When an ultrathin sheet of ordered Hf₀.₅Ti₀.₅SSe (P2/m) (1 ML) is calculated with DFT (LDA) (remark: doubtful: it includes the strain energy of another functional's geometry), the E_form is -1.32 eV/atom.

When AuCo₂NiSn₄ (P2/m) is calculated with PET-OMat-S (machine-learned potential), the E_form is -0.12 eV/atom.